Calculations on a (001)-oriented slab of Ni3Pt4Ta2 (≈8-Å-thick layer with the outermost Ni substituted by Cu, indices in the ordered crystal's lattice basis) with PBEsol yield an average nearest-neighbor distance of 2.646 Å, a thickness d from the bottommost to the topmost atom of 6.692 Å and a dNN between a substituted site and the rest of the film of 2.650 Å. With r²SCAN, we obtain for the MoTi2Mg (110) surface (P4/mmm) (9.1 Å thick) an average nearest-neighbor distance of 2.668 Å, a slab thickness between the outermost nuclei of 7.003 Å and a shortest interatomic distance d_min of 2.543 Å. Calculations on the Nb2Ti3C4 (001) surface (C2/m) (19.6 Å thick) with r²SCAN yield an average nearest-neighbor distance of 2.101 Å, a slab thickness between the outermost nuclei of 18.11 Å and a shortest interatomic distance d_min of 2.033 Å. With HSE06, we obtain for the (001) facet of AgBO2 (silver metaborate) (C2/c) (9.5 Å thick) an average nearest-neighbor distance of 1.592 Å, a slab thickness between the outermost nuclei of 8.847 Å and a shortest interatomic distance d_min of 1.288 Å. Calculations on the (11-20) surface of GaAl2BP4 (P3m1) (3.7 Å film) with HSE06 yield an average nearest-neighbor distance of 2.130 Å, a slab thickness between the outermost nuclei of 2.452 Å and a shortest interatomic distance d_min of 1.866 Å. Calculations on the NiFeCaSi2 (100) surface (I-4m2) (11.6 Å thick) with r²SCAN (remark: doubtful) yield an average nearest-neighbor distance of 2.415 Å, a slab thickness between the outermost nuclei of 10.09 Å and a shortest interatomic distance d_min of 2.217 Å. Calculations on the ordered Hf0.5Ti0.5NiSi (11-20) surface (R3m) (7.9 Å thick) with r²SCAN yield an average nearest-neighbor distance of 2.348 Å, a slab thickness between the outermost nuclei of 6.160 Å and a shortest interatomic distance d_min of 2.272 Å. With r²SCAN+D3(BJ), we obtain for a sheet of Hf2TaSe6 (C2/m) (2 layers) an average nearest-neighbor distance of 2.625 Å, a thickness d from the bottommost to the topmost atom of 9.576 Å and a mean interlayer spacing ⟨d⟩ of 6.374 Å. Calculations on the Pd2CeSi2 (100) surface (I4/mmm) (4.1 Å thick) with PBEsol yield an average nearest-neighbor distance of 2.491 Å, a slab thickness between the outermost nuclei of 2.285 Å and a shortest interatomic distance d_min of 2.391 Å. With r²SCAN, we obtain for the Heusler InPd2Sc (110) surface (Fm-3m) (4.6 Å thick) an average nearest-neighbor distance of 2.651 Å, a slab thickness between the outermost nuclei of 2.551 Å and a shortest interatomic distance d_min of 2.598 Å. With HSE06, we obtain for the GaAg2BO4 (100) surface (I-4) (9.7 Å thick) an average nearest-neighbor distance of 1.704 Å, a slab thickness between the outermost nuclei of 9.731 Å and a shortest interatomic distance d_min of 1.433 Å. Calculations on the HgSnS2 (001) surface (P-1) (9.2 Å thick) with r²SCAN yield an average nearest-neighbor distance of 2.815 Å, a slab thickness between the outermost nuclei of 8.846 Å and a shortest interatomic distance d_min of 2.483 Å.